Relaxed structures from a DFT study of an adlayer of NH2 on Al-terminated D023-ZrAl3(110)

They can include metastable forms and reference structures, such as a clean host or a free molecule. Learned potentials proposed many of the starting structures, and made any amorphous part.

A slab (Al66H42N21Zr18), relaxed in rev-vdW-DF2 with the first 48 atoms held:
147
Lattice="12.1265 0 0 -0.2084 12.1247 0 0 0 25" pbc="T T F"
Al 6.063 0 6
Al 0.993 1.01 6
Al 8.05 2.021 6
Al 2.979 3.031 6
Al 10.036 4.042 6
Al 4.966 5.052 6
Al -0.104 6.062 6
Al 6.952 7.073 6
Al 1.882 8.083 6
Al 8.938 9.094 6
Al 3.869 10.104 6
Al 10.925 11.114 6
Al 3.529 0.505 7.417
Zr 10.662 1.439 7.417
Zr 5.437 2.602 7.417
Al 0.444 3.537 7.417
Al 7.502 4.546 7.417
Zr 2.508 5.481 7.417
Zr 9.41 6.644 7.417
Al 4.416 7.579 7.417
Al 11.474 8.588 7.417
Zr 6.481 9.523 7.417
Zr 1.256 10.685 7.417
Al 8.389 11.62 7.417
Al 6.063 0 8.834
Al 0.993 1.01 8.834
Al 8.05 2.021 8.834
Al 2.979 3.031 8.834
Al 10.036 4.042 8.834
Al 4.966 5.052 8.834
Al -0.104 6.062 8.834
Al 6.952 7.073 8.834
Al 1.882 8.083 8.834
Al 8.938 9.094 8.834
Al 3.869 10.104 8.834
Al 10.925 11.114 8.834
Zr 3.451 0.581 10.25
Al 10.584 1.516 10.25
Al 5.515 2.525 10.25
Zr 0.522 3.46 10.25
Zr 7.423 4.623 10.25
Al 2.43 5.558 10.25
Al 9.488 6.567 10.25
Zr 4.495 7.502 10.25
Zr 11.396 8.665 10.25
Al 6.403 9.599 10.25
Al 1.334 10.608 10.25
Zr 8.467 11.543 10.25
Al 6.163 0.027 11.641
Al 0.992 0.998 11.638
Al 8.047 2.015 11.638
Al 10.136 4.07 11.64
Al 4.965 5.04 11.638
Al 12.02 6.057 11.638
Al 1.982 8.111 11.64
Al 8.937 9.081 11.638
Al 3.866 10.099 11.638
Al 2.993 3 11.717
Al 6.965 7.042 11.716
Al 10.938 11.083 11.716
Al 3.904 0.264 12.963
Al 7.876 4.305 12.963
Al 11.85 8.347 12.963
Zr 10.732 1.423 13.076
Zr 5.419 2.702 13.123
Zr 2.578 5.465 13.077
Zr 9.392 6.743 13.123
Zr 6.551 9.506 13.077
Zr 1.238 10.785 13.123
Al 0.751 3.254 13.369
Al 4.723 7.296 13.369
Al 8.696 11.337 13.369
N 2.667 0.117 14.389
H 5.785 0.962 14.38
H 2.273 1.088 14.437
Al 8.289 1.709 14.408
N 6.641 4.159 14.39
H 9.757 5.003 14.38
H 6.247 5.129 14.438
Al 0.134 5.752 14.409
N 10.612 8.2 14.387
H 1.604 9.045 14.378
H 10.217 9.171 14.433
Al 4.107 9.793 14.409
N 6.584 1.04 15.082
N 10.556 5.082 15.082
N 2.401 9.124 15.081
N 4.212 2.515 15.22
N 8.185 6.557 15.22
N 0.028 10.599 15.22
Al 10.463 3.16 15.29
Al 2.643 3.627 15.261
Al 2.307 7.203 15.291
Al 6.616 7.669 15.261
Al 6.28 11.243 15.291
Al 10.587 11.712 15.261
H 6.732 3.873 15.369
H 10.7 7.916 15.368
H 2.549 11.957 15.369
H 4.041 1.549 15.513
H 8.016 5.591 15.515
H -0.143 9.633 15.513
Al 0.503 1.63 15.576
Al 4.475 5.673 15.575
Al 8.448 9.715 15.576
H 6.247 1.566 15.896
H 4.837 2.946 15.924
H 10.219 5.607 15.896
H 8.811 6.99 15.924
H 2.063 9.65 15.894
H 0.654 11.028 15.925
N 8.764 2.624 16.129
N 0.608 6.668 16.129
N 4.581 10.708 16.13
H 8.135 3.265 16.631
H -0.023 7.31 16.628
H 3.951 11.35 16.63
H 9.003 1.862 16.79
N 11.666 2.91 16.753
H 0.845 5.908 16.792
N 3.511 6.954 16.752
H 4.818 9.948 16.793
N 7.482 10.992 16.755
N 1.501 0.6 16.882
N 5.473 4.644 16.881
N 9.448 8.685 16.88
H 0.228 3.637 17.018
H 4.201 7.681 17.016
H 8.168 11.719 17.023
N 2.174 3.99 17.1
N 6.148 8.032 17.1
N 10.117 12.074 17.101
H 2.339 1.093 17.212
H 6.312 5.136 17.209
H 10.286 9.178 17.21
H 10.937 0.598 17.602
H 11.248 2.555 17.617
H 2.784 4.641 17.602
H 3.095 6.599 17.617
H 6.761 8.679 17.602
H 7.065 10.631 17.617
H 0.97 0.372 17.73
H 2.093 3.174 17.717
H 4.942 4.418 17.73
H 6.064 7.215 17.716
H 8.916 8.457 17.727
H 10.038 11.256 17.716

A slab (Al66H42N21Zr18), relaxed in rev-vdW-DF2 with the first 48 atoms held:
147
Lattice="12.1265 0 0 -0.2084 12.1247 0 0 0 25" pbc="T T F"
Al 6.063 0 6
Al 0.993 1.01 6
Al 8.05 2.021 6
Al 2.979 3.031 6
Al 10.036 4.042 6
Al 4.966 5.052 6
Al -0.104 6.062 6
Al 6.952 7.073 6
Al 1.882 8.083 6
Al 8.938 9.094 6
Al 3.869 10.104 6
Al 10.925 11.114 6
Al 3.529 0.505 7.417
Zr 10.662 1.439 7.417
Zr 5.437 2.602 7.417
Al 0.444 3.537 7.417
Al 7.502 4.546 7.417
Zr 2.508 5.481 7.417
Zr 9.41 6.644 7.417
Al 4.416 7.579 7.417
Al 11.474 8.588 7.417
Zr 6.481 9.523 7.417
Zr 1.256 10.685 7.417
Al 8.389 11.62 7.417
Al 6.063 0 8.834
Al 0.993 1.01 8.834
Al 8.05 2.021 8.834
Al 2.979 3.031 8.834
Al 10.036 4.042 8.834
Al 4.966 5.052 8.834
Al -0.104 6.062 8.834
Al 6.952 7.073 8.834
Al 1.882 8.083 8.834
Al 8.938 9.094 8.834
Al 3.869 10.104 8.834
Al 10.925 11.114 8.834
Zr 3.451 0.581 10.25
Al 10.584 1.516 10.25
Al 5.515 2.525 10.25
Zr 0.522 3.46 10.25
Zr 7.423 4.623 10.25
Al 2.43 5.558 10.25
Al 9.488 6.567 10.25
Zr 4.495 7.502 10.25
Zr 11.396 8.665 10.25
Al 6.403 9.599 10.25
Al 1.334 10.608 10.25
Zr 8.467 11.543 10.25
Al 0.996 0.999 11.637
Al 8.045 2.009 11.645
Al 4.968 5.04 11.637
Al 12.018 6.051 11.646
Al 8.941 9.082 11.637
Al 3.864 10.093 11.645
Al 6.169 0.038 11.668
Al 2.992 3.004 11.709
Al 10.142 4.08 11.668
Al 6.965 7.046 11.709
Al 1.988 8.121 11.668
Al 10.938 11.088 11.71
Al 3.908 0.256 12.969
Al 7.88 4.298 12.969
Al 11.852 8.34 12.969
Zr 10.737 1.434 13.069
Zr 5.418 2.697 13.085
Zr 2.584 5.476 13.069
Zr 9.391 6.738 13.085
Zr 6.556 9.517 13.068
Zr 1.238 10.779 13.086
Al 0.739 3.28 13.354
Al 4.712 7.321 13.354
Al 8.684 11.363 13.354
N 2.657 0.103 14.38
H 2.255 1.072 14.421
Al 8.305 1.759 14.428
N 6.63 4.143 14.38
H 6.227 5.112 14.421
Al 0.152 5.802 14.43
N 10.601 8.185 14.38
H 10.2 9.154 14.421
Al 4.124 9.842 14.427
H 5.747 1.476 15.032
H 9.726 5.528 15.046
H 1.565 9.554 15.027
N 4.22 2.459 15.222
Al 10.498 3.254 15.234
Al 2.658 3.615 15.217
N 8.195 6.5 15.221
Al 2.348 7.295 15.232
Al 6.632 7.655 15.216
N 0.039 10.543 15.22
Al 6.318 11.335 15.233
Al 10.603 11.698 15.217
N 6.678 1.112 15.311
N 10.654 5.155 15.317
N 2.496 9.197 15.309
H 6.691 3.848 15.36
H 10.664 7.889 15.36
H 2.511 11.931 15.359
H 3.96 1.521 15.544
Al 0.491 1.611 15.547
H 7.934 5.561 15.541
Al 4.465 5.652 15.547
H 11.906 9.606 15.545
Al 8.437 9.694 15.547
H 4.804 2.893 15.962
H 8.775 6.934 15.963
H 0.624 10.977 15.96
N 8.836 2.725 16.114
N 0.685 6.773 16.113
N 4.657 10.806 16.115
H 6.756 1.432 16.287
H 10.741 5.467 16.295
H 2.571 9.52 16.284
H 8.214 3.388 16.595
H 0.063 7.438 16.593
H 4.034 11.468 16.598
N 11.695 2.896 16.711
N 3.544 6.94 16.71
N 7.514 10.98 16.711
H 9.07 1.985 16.797
H 0.917 6.033 16.798
H 4.891 10.063 16.795
N 1.494 0.577 16.857
N 5.468 4.62 16.858
N 9.441 8.661 16.858
H 0.286 3.589 16.994
H 4.263 7.633 16.991
H 8.233 11.674 16.993
N 2.206 3.959 17.061
N 6.182 8.002 17.061
N 10.151 12.043 17.061
H 2.344 1.061 17.172
H 6.315 5.106 17.176
H 10.29 9.144 17.172
H 10.937 0.603 17.555
H 11.246 2.556 17.567
H 2.777 4.649 17.554
H 3.095 6.604 17.566
H 6.762 8.684 17.554
H 7.066 10.641 17.566
H 0.963 0.394 17.715
H 2.164 3.146 17.687
H 4.934 4.434 17.715
H 6.136 7.19 17.686
H 8.91 8.477 17.716
H 10.108 11.23 17.686

A slab (Al66H42N21Zr18), relaxed in rev-vdW-DF2 with the first 48 atoms held:
147
Lattice="12.1265 0 0 -0.2084 12.1247 0 0 0 25" pbc="T T F"
Al 6.063 0 6
Al 0.993 1.01 6
Al 8.05 2.021 6
Al 2.979 3.031 6
Al 10.036 4.042 6
Al 4.966 5.052 6
Al -0.104 6.062 6
Al 6.952 7.073 6
Al 1.882 8.083 6
Al 8.938 9.094 6
Al 3.869 10.104 6
Al 10.925 11.114 6
Al 3.529 0.505 7.417
Zr 10.662 1.439 7.417
Zr 5.437 2.602 7.417
Al 0.444 3.537 7.417
Al 7.502 4.546 7.417
Zr 2.508 5.481 7.417
Zr 9.41 6.644 7.417
Al 4.416 7.579 7.417
Al 11.474 8.588 7.417
Zr 6.481 9.523 7.417
Zr 1.256 10.685 7.417
Al 8.389 11.62 7.417
Al 6.063 0 8.834
Al 0.993 1.01 8.834
Al 8.05 2.021 8.834
Al 2.979 3.031 8.834
Al 10.036 4.042 8.834
Al 4.966 5.052 8.834
Al -0.104 6.062 8.834
Al 6.952 7.073 8.834
Al 1.882 8.083 8.834
Al 8.938 9.094 8.834
Al 3.869 10.104 8.834
Al 10.925 11.114 8.834
Zr 3.451 0.581 10.25
Al 10.584 1.516 10.25
Al 5.515 2.525 10.25
Zr 0.522 3.46 10.25
Zr 7.423 4.623 10.25
Al 2.43 5.558 10.25
Al 9.488 6.567 10.25
Zr 4.495 7.502 10.25
Zr 11.396 8.665 10.25
Al 6.403 9.599 10.25
Al 1.334 10.608 10.25
Zr 8.467 11.543 10.25
Al 0.996 0.997 11.637
Al 10.126 4.065 11.645
Al 4.969 5.038 11.639
Al 12.018 6.056 11.633
Al 1.979 8.109 11.637
Al 8.934 9.083 11.639
Al 3.862 10.089 11.627
Al 6.183 0.043 11.661
Al 8.049 2.016 11.66
Al 2.995 2.998 11.71
Al 6.966 7.045 11.717
Al 10.937 11.084 11.716
Al 3.943 0.231 12.976
Al 7.85 4.322 12.964
Al 11.845 8.35 12.959
Zr 10.743 1.425 13.076
Zr 5.417 2.699 13.094
Zr 2.579 5.465 13.071
Zr 9.393 6.738 13.118
Zr 6.544 9.517 13.073
Zr 1.241 10.779 13.118
Al 0.758 3.257 13.362
Al 4.719 7.296 13.361
Al 8.682 11.361 13.365
N 2.685 0.102 14.382
H 2.291 1.074 14.41
Al 8.306 1.756 14.443
N 6.623 4.146 14.396
H 9.767 5.002 14.365
Al 0.152 5.769 14.399
N 10.607 8.204 14.38
H 1.582 9.04 14.375
H 10.203 9.17 14.423
Al 4.098 9.779 14.409
H 6.229 5.117 14.464
H 5.783 1.529 15.108
N 10.573 5.112 15.055
N 2.386 9.126 15.072
N 4.243 2.464 15.236
Al 2.673 3.613 15.229
N 8.186 6.548 15.211
Al 6.611 7.652 15.247
N 0.012 10.599 15.215
Al 6.241 11.315 15.249
Al 10.539 3.194 15.272
Al 2.314 7.205 15.282
Al 10.582 11.729 15.257
N 6.688 1.088 15.354
H 6.728 3.84 15.368
H 10.684 7.917 15.361
H 2.535 11.951 15.368
H 8.019 5.582 15.506
H -0.163 9.629 15.495
Al 8.401 9.709 15.547
H 3.981 1.53 15.569
Al 0.535 1.617 15.57
Al 4.478 5.668 15.574
H 10.23 5.625 15.874
H 8.803 6.986 15.919
H 2.051 9.648 15.889
H 0.645 11.012 15.922
H 4.813 2.912 15.979
N 8.856 2.731 16.134
N 0.615 6.677 16.127
N 4.567 10.704 16.112
H 6.807 1.37 16.338
H 8.255 3.413 16.617
H -0.015 7.325 16.619
H 3.916 11.32 16.619
N 11.737 2.929 16.735
N 3.514 6.951 16.745
N 7.439 10.95 16.73
H 9.063 1.979 16.815
H 0.845 5.921 16.796
N 9.441 8.701 16.848
H 4.843 9.957 16.774
N 1.516 0.569 16.88
N 5.464 4.637 16.887
H 0.329 3.631 16.998
H 4.207 7.674 17.014
H 8.124 11.664 17.035
N 2.237 3.97 17.078
N 6.152 8.011 17.091
H 10.295 9.197 17.131
N 10.092 12.081 17.089
H 6.341 5.091 17.167
H 2.322 1.077 17.263
H 10.89 0.626 17.59
H 11.303 2.595 17.6
H 2.83 4.643 17.568
H 3.087 6.6 17.607
H 6.787 8.634 17.596
H 6.997 10.567 17.569
H 0.952 0.309 17.698
H 2.187 3.158 17.705
H 6.067 7.182 17.691
H 8.936 8.521 17.723
H 10.026 11.267 17.71
H 4.956 4.472 17.763

A slab (Al66H42N21Zr18), relaxed in rev-vdW-DF2 with the first 48 atoms held:
147
Lattice="12.1265 0 0 -0.2084 12.1247 0 0 0 25" pbc="T T F"
Al 6.063 0 6
Al 0.993 1.01 6
Al 8.05 2.021 6
Al 2.979 3.031 6
Al 10.036 4.042 6
Al 4.966 5.052 6
Al -0.104 6.062 6
Al 6.952 7.073 6
Al 1.882 8.083 6
Al 8.938 9.094 6
Al 3.869 10.104 6
Al 10.925 11.114 6
Al 3.529 0.505 7.417
Zr 10.662 1.439 7.417
Zr 5.437 2.602 7.417
Al 0.444 3.537 7.417
Al 7.502 4.546 7.417
Zr 2.508 5.481 7.417
Zr 9.41 6.644 7.417
Al 4.416 7.579 7.417
Al 11.474 8.588 7.417
Zr 6.481 9.523 7.417
Zr 1.256 10.685 7.417
Al 8.389 11.62 7.417
Al 6.063 0 8.834
Al 0.993 1.01 8.834
Al 8.05 2.021 8.834
Al 2.979 3.031 8.834
Al 10.036 4.042 8.834
Al 4.966 5.052 8.834
Al -0.104 6.062 8.834
Al 6.952 7.073 8.834
Al 1.882 8.083 8.834
Al 8.938 9.094 8.834
Al 3.869 10.104 8.834
Al 10.925 11.114 8.834
Zr 3.451 0.581 10.25
Al 10.584 1.516 10.25
Al 5.515 2.525 10.25
Zr 0.522 3.46 10.25
Zr 7.423 4.623 10.25
Al 2.43 5.558 10.25
Al 9.488 6.567 10.25
Zr 4.495 7.502 10.25
Zr 11.396 8.665 10.25
Al 6.403 9.599 10.25
Al 1.334 10.608 10.25
Zr 8.467 11.543 10.25
Al 0.993 1 11.637
Al 8.047 2.012 11.648
Al 4.971 5.038 11.638
Al 1.969 8.106 11.64
Al 8.938 9.081 11.638
Al 3.862 10.089 11.622
Al 6.18 0.044 11.66
Al 2.993 3.001 11.709
Al 10.142 4.081 11.673
Al 12.02 6.056 11.658
Al 6.966 7.044 11.71
Al 10.936 11.089 11.714
Al 3.938 0.234 12.972
Al 7.879 4.298 12.974
Al 11.819 8.363 12.96
Zr 10.738 1.433 13.071
Zr 5.418 2.698 13.09
Zr 2.589 5.469 13.072
Zr 9.386 6.739 13.089
Zr 6.547 9.516 13.07
Zr 1.24 10.775 13.113
Al 0.743 3.283 13.358
Al 4.726 7.298 13.357
Al 8.678 11.362 13.356
N 2.673 0.112 14.371
H 2.268 1.078 14.389
Al 8.286 1.742 14.432
N 6.631 4.14 14.388
H 6.24 5.114 14.439
Al 0.174 5.822 14.439
N 10.586 8.194 14.385
H 1.592 9.036 14.353
H 10.182 9.16 14.444
Al 4.115 9.797 14.398
N 2.402 9.16 15.041
H 5.747 1.499 15.074
H 9.769 5.577 15.091
N 4.216 2.467 15.232
Al 10.492 3.264 15.228
Al 2.661 3.634 15.228
N 8.22 6.497 15.228
Al 6.642 7.635 15.217
N 0.009 10.591 15.206
Al 6.244 11.313 15.246
Al 10.574 11.715 15.243
N 6.661 1.087 15.336
N 10.686 5.162 15.338
Al 2.394 7.245 15.264
H 6.707 3.843 15.366
H 10.68 7.888 15.358
H 2.512 11.963 15.359
Al 0.483 1.614 15.541
H -0.16 9.621 15.485
Al 8.4 9.706 15.546
H 3.95 1.53 15.551
H 7.962 5.563 15.563
Al 4.51 5.655 15.575
H 2.058 9.67 15.862
H 0.637 11.012 15.914
H 4.801 2.895 15.976
H 8.782 6.955 15.972
N 8.83 2.724 16.103
N 0.713 6.798 16.136
N 4.568 10.716 16.11
H 6.766 1.39 16.315
H 10.794 5.442 16.323
H 8.206 3.381 16.591
H 0.113 7.491 16.604
H 3.914 11.339 16.602
N 11.687 2.893 16.709
N 3.59 6.982 16.728
N 7.442 10.955 16.724
N 1.5 0.585 16.847
H 9.073 1.982 16.782
H 0.906 6.055 16.828
H 4.83 9.972 16.779
N 5.47 4.604 16.892
N 9.43 8.702 16.854
H 0.275 3.588 16.998
H 4.32 7.674 16.984
H 8.137 11.665 17.019
N 2.199 3.983 17.068
N 6.215 7.99 17.07
H 10.321 9.156 17.087
N 10.089 12.064 17.078
H 2.311 1.103 17.206
H 6.31 5.079 17.244
H 10.894 0.6 17.581
H 11.24 2.543 17.561
H 2.757 4.688 17.555
H 3.152 6.666 17.598
H 6.819 8.651 17.562
H 6.999 10.59 17.571
H 0.95 0.347 17.68
H 2.164 3.181 17.707
H 4.917 4.386 17.728
H 6.165 7.17 17.685
H 10.028 11.241 17.689
H 8.949 8.584 17.752

A slab (Al66H44N22Zr18), relaxed in rev-vdW-DF2 with the first 48 atoms held:
150
Lattice="12.1265 0 0 -0.2084 12.1247 0 0 0 25" pbc="T T F"
Al 6.063 0 6
Al 0.993 1.01 6
Al 8.05 2.021 6
Al 2.979 3.031 6
Al 10.036 4.042 6
Al 4.966 5.052 6
Al -0.104 6.062 6
Al 6.952 7.073 6
Al 1.882 8.083 6
Al 8.938 9.094 6
Al 3.869 10.104 6
Al 10.925 11.114 6
Al 3.529 0.505 7.417
Zr 10.662 1.439 7.417
Zr 5.437 2.602 7.417
Al 0.444 3.537 7.417
Al 7.502 4.546 7.417
Zr 2.508 5.481 7.417
Zr 9.41 6.644 7.417
Al 4.416 7.579 7.417
Al 11.474 8.588 7.417
Zr 6.481 9.523 7.417
Zr 1.256 10.685 7.417
Al 8.389 11.62 7.417
Al 6.063 0 8.834
Al 0.993 1.01 8.834
Al 8.05 2.021 8.834
Al 2.979 3.031 8.834
Al 10.036 4.042 8.834
Al 4.966 5.052 8.834
Al -0.104 6.062 8.834
Al 6.952 7.073 8.834
Al 1.882 8.083 8.834
Al 8.938 9.094 8.834
Al 3.869 10.104 8.834
Al 10.925 11.114 8.834
Zr 3.451 0.581 10.25
Al 10.584 1.516 10.25
Al 5.515 2.525 10.25
Zr 0.522 3.46 10.25
Zr 7.423 4.623 10.25
Al 2.43 5.558 10.25
Al 9.488 6.567 10.25
Zr 4.495 7.502 10.25
Zr 11.396 8.665 10.25
Al 6.403 9.599 10.25
Al 1.334 10.608 10.25
Zr 8.467 11.543 10.25
Al 8.025 2.036 11.546
Al 10.03 4.043 11.629
Al 1.899 8.071 11.611
Al 3.933 10.136 11.606
Al 4.958 5.073 11.72
Al 11.984 6.051 11.737
Al 8.949 9.07 11.664
Al 6.106 0.014 11.76
Al 0.991 0.983 11.769
Al 2.973 3.033 11.756
Al 6.944 7.059 11.765
Al 10.954 11.088 11.79
Zr 10.599 1.42 13.047
Al 7.571 4.512 12.967
Zr 2.475 5.515 13.002
Zr 1.423 10.589 12.969
Al 3.682 0.439 13.104
Al 4.321 7.59 13.136
Zr 6.593 9.493 13.079
Al 8.489 11.543 13.113
Zr 5.392 2.711 13.164
Zr 9.37 6.669 13.169
Al 11.482 8.578 13.234
Al 0.699 3.223 13.472
Al 8.038 2.1 14.178
H 0.122 11.924 14.249
Al 10.098 3.986 14.36
Al 1.889 8.029 14.459
H 5.587 0.968 14.604
Al -0.049 6.008 14.722
N 4.65 8.811 14.716
H 2.504 2.49 14.813
Al 9.146 9.37 14.83
Al 3.716 10.52 14.889
N 6.531 1.201 15.043
H 5.668 8.891 15.046
H 0.634 10.47 15.047
N 0.563 11.521 15.123
N 1.597 2.205 15.238
H 6.298 4.034 15.167
Al 4.263 5.34 15.223
Al 7.279 7.287 15.223
N 5.316 3.753 15.297
Al 6.944 11.499 15.346
N 8.848 6.25 15.473
H 4.207 8.218 15.462
H 9.68 1.098 15.554
N 10.7 1.153 15.559
N 8.638 3.176 15.731
H 8.725 5.295 15.804
H 6.355 1.667 15.943
N 11.289 4.495 15.851
H 10.976 2.055 15.954
H 1.481 2.908 15.987
H 9.628 6.674 16.014
Al 2.014 0.538 16.183
H 5.287 3.327 16.232
H 7.882 3.733 16.153
H 11.975 3.803 16.16
N 5.738 6.423 16.155
H 11.964 8.086 16.188
N 5.245 11.002 16.154
N 11.603 7.131 16.274
N 2.567 7.86 16.302
Al 11.289 11.821 16.308
H 4.149 1.694 16.37
N 10.217 10.304 16.422
H 9.096 2.732 16.538
H 2.2 4.962 16.463
N 8.066 8.559 16.452
N 2.615 10.921 16.589
H 10.835 4.864 16.698
H 2.048 7.089 16.726
H 5.292 7.15 16.733
H 1.842 10.253 16.679
H 6.129 5.764 16.847
H 7.596 9.383 16.841
H 10.642 9.469 16.847
H 5.314 10.191 16.785
H 5.013 11.79 16.773
N 3.137 4.836 16.878
H 2.505 8.621 16.983
H 9.376 10.557 16.991
N 7.831 11.721 17.036
N 3.475 1.56 17.141
H 8.702 0.364 17.175
H 11.976 6.777 17.168
H 8.601 8.136 17.226
H 3.169 10.831 17.449
H 3.245 5.658 17.494
N 0.578 0.438 17.606
H 3.978 0.971 17.823
H 7.172 11.796 17.817
H 0.389 1.368 18.013
Al 3.246 3.291 18.023
H 0.689 11.978 18.384
N 1.585 3.191 18.832
N 4.885 3.483 18.826
H 1.105 4.077 19.008
H 5.372 2.701 19.264
H 5.123 4.318 19.364
H 1.486 2.645 19.691

A slab (Al66H44N22Zr18), relaxed in rev-vdW-DF2 with the first 48 atoms held:
150
Lattice="12.1265 0 0 -0.2084 12.1247 0 0 0 25" pbc="T T F"
Al 6.063 0 6
Al 0.993 1.01 6
Al 8.05 2.021 6
Al 2.979 3.031 6
Al 10.036 4.042 6
Al 4.966 5.052 6
Al -0.104 6.062 6
Al 6.952 7.073 6
Al 1.882 8.083 6
Al 8.938 9.094 6
Al 3.869 10.104 6
Al 10.925 11.114 6
Al 3.529 0.505 7.417
Zr 10.662 1.439 7.417
Zr 5.437 2.602 7.417
Al 0.444 3.537 7.417
Al 7.502 4.546 7.417
Zr 2.508 5.481 7.417
Zr 9.41 6.644 7.417
Al 4.416 7.579 7.417
Al 11.474 8.588 7.417
Zr 6.481 9.523 7.417
Zr 1.256 10.685 7.417
Al 8.389 11.62 7.417
Al 6.063 0 8.834
Al 0.993 1.01 8.834
Al 8.05 2.021 8.834
Al 2.979 3.031 8.834
Al 10.036 4.042 8.834
Al 4.966 5.052 8.834
Al -0.104 6.062 8.834
Al 6.952 7.073 8.834
Al 1.882 8.083 8.834
Al 8.938 9.094 8.834
Al 3.869 10.104 8.834
Al 10.925 11.114 8.834
Zr 3.451 0.581 10.25
Al 10.584 1.516 10.25
Al 5.515 2.525 10.25
Zr 0.522 3.46 10.25
Zr 7.423 4.623 10.25
Al 2.43 5.558 10.25
Al 9.488 6.567 10.25
Zr 4.495 7.502 10.25
Zr 11.396 8.665 10.25
Al 6.403 9.599 10.25
Al 1.334 10.608 10.25
Zr 8.467 11.543 10.25
Al 1.026 0.937 11.625
Al 8.049 2.024 11.554
Al 10.091 4.046 11.573
Al -0.092 6.098 11.6
Al 8.907 9.025 11.598
Al 4.907 5.066 11.676
Al 1.923 8.11 11.715
Al 3.913 10.154 11.651
Al 6.09 0.023 11.771
Al 2.944 3.042 11.759
Al 6.932 7.032 11.805
Al 10.906 11.051 11.836
Al 7.741 4.343 12.943
Al 11.428 8.431 12.988
Al 8.423 11.673 13.039
Al 3.656 0.427 13.131
Zr 5.401 2.736 13.136
Al 0.276 3.816 13.059
Al 4.445 7.491 13.098
Zr 6.605 9.522 13.086
Zr 1.278 10.631 13.117
Zr 2.511 5.514 13.191
Zr 9.374 6.637 13.177
Zr 10.898 1.348 13.276
H 1.646 2.066 14.101
Al 8.154 1.992 14.214
H 6.661 5.605 14.184
Al 9.099 9.379 14.337
Al 10.08 3.999 14.441
N 6.4 4.633 14.504
Al 1.822 8.13 14.507
H 5.593 1.033 14.578
N 4.714 8.781 14.647
N 0.926 1.733 14.765
Al 11.879 6.18 14.844
Al 3.838 10.492 14.844
H 5.728 8.862 14.995
N 6.496 1.357 15.061
H 11.702 8.779 15.223
N 0.355 9.448 15.16
H 7.036 4.442 15.287
Al 4.775 5.229 15.284
H 4.354 8.1 15.326
Al 11.398 11.198 15.289
Al 6.959 11.612 15.321
H 0.778 2.554 15.373
N 10.62 0.753 15.453
N 2.935 5.429 15.476
Al 1.902 0.183 15.599
N 8.757 6.513 15.629
N 8.797 3.024 15.767
Al 7.374 7.778 15.819
Al 3.422 2.938 15.875
N 11.287 4.533 15.878
H 2.205 4.843 15.9
H 2.792 6.374 15.908
H 9.759 0.519 15.961
H 11.14 1.433 16.015
H 6.243 1.767 15.967
H 8.594 5.585 16.038
N 9.943 10.083 15.955
H 9.628 6.849 16.094
H 0.728 9.513 16.116
N 5.368 10.948 16.13
H -0.005 3.997 16.171
H 4.215 0.637 16.278
N 5.779 6.634 16.311
H 9.4 2.514 16.424
H 8.153 3.559 16.369
N 2.38 7.95 16.413
N 2.68 10.709 16.393
N 3.378 1.165 16.52
H 9.296 10.701 16.49
N 11.575 7.067 16.588
H 10.241 9.32 16.575
H 2.271 9.777 16.555
H 5.652 10.084 16.632
H 10.801 4.784 16.749
N 4.857 3.908 16.809
H 5.181 7.25 16.88
H 11.945 7.955 16.927
H 5.166 11.588 16.911
N 0.287 11.853 16.911
N 7.942 11.95 16.929
N 1.921 3.399 17.012
H 5.734 3.405 16.982
H 6.198 6.026 17.036
H 1.738 7.43 17.019
H 3.21 8.195 16.957
H 8.159 0.793 17.263
H 3.158 10.924 17.276
H 12.019 0.384 17.413
H 11.607 6.439 17.396
N 7.249 8.704 17.446
H 3.269 1.121 17.542
H 1.476 2.607 17.487
H 0.669 11.201 17.598
H 2.055 4.12 17.728
H 4.541 4.264 17.722
H 8 9.344 17.71
H 7.605 11.387 17.715
H 7.029 8.163 18.288
